First-principles data

Compound  Symmetry  Case  Functional  Magnetic moment [μB per atom]
UPO4Cl(001) surface  No. 63  7.0 Å film  DFT (r2SCAN)  0.29